First-principles data

1. OH-terminated α-cristobalite SiO2(101) with 4.9 single Si-OH groups per nm², band of the rock of CH3 bonded to Si (the highest in wavenumber of 3 such; 3 modes per cell) at the reacting site before the step O-SiMe3* + SiH2Cl2 → O-SiH2Cl* + SiMe3Cl (earlier: SiMe3(NMe2) binds at O-H and loses NMe2 as HNMe2), 1.6 nm² cell: rev-vdW-DF2 (remark: not checked against measurements) absolute IR intensity A per cell (E-field perpendicular to the surface) 35 km/mol
2. Si(111) with a full monolayer of OH groups in on-top sites, band of the O-H stretch of OH bonded to Si (8 modes per cell) at the reacting site before the step O-H* + HfCl4 → O-HfCl3* + HCl, 1.2 nm² cell: r²SCAN+rVV10 (remark: not checked against measurements; an idealized termination) absolute IR intensity A per cell (E-field perpendicular to the surface) 130 km/mol